DFT results

Crystal, Space group, Functional, Remark, B0 [GPa]
monoclinic IrNiCu3Al5, Cm, PET-OMat-S (machine-learned potential), -, 133
tetragonal Ta4Ni, I4/m, r2SCAN, -, 204
orthorhombic Hf3Zr2TiAu6, Cmm2, PET-MAD-S 1.6 (machine-learned potential), -, 126
CdAlSbSe, R3m, PET-OMat-S (machine-learned potential), -, 45
monoclinic In8AlGaP6As4, C2, PET-OMAD-S (machine-learned potential), -, 62
tetragonal HfPd5Al4, P4/mmm, PBEsol, -, 169
cubic Bi2Si2O7, Fd-3m, MACE-MPA-0 (machine-learned potential), -, 217
orthorhombic CaMg5Ga2, Immm, PET-OMAD-S (machine-learned potential), -, 39
orthorhombic Pt3AgCu2Al2, Pmmm, EAM (force field), doubtful: it relaxed to a cell whose proportions differ from the given one's by over 8%, 178
Ba3Mg2Cu2As4, P-3m1, PBEsol, -, 54
Mn4Co8Sn3Si, R-3m, PET-OMat-S (machine-learned potential), -, 182
V2PdCu, P4/mmm, PET-OMat-S (machine-learned potential), -, 179
tetragonal UAsTe, P4/nmm, PBEsol, -, 84
tetragonal ZnAl2Te4, P-42m, LDA, -, 42
hexagonal Ti3Ir3Ge2Si, P-62m, PET-OMat-S (machine-learned potential), -, 195
cubic Hf6WSi, Pm-3, HSE06, -, 115